Task: estimate the DFT (r2SCAN) result for Br1 Cs2 F5 K1 Mo1 [I4mm] (remark: doubtful: the cell and its end members may not have kept one structure).
Answer: excess enthalpy over a mechanical mixture of Fm-3m Cs2KMoBr6 and Fm-3m Cs2KMoF6 51.10 meV/atom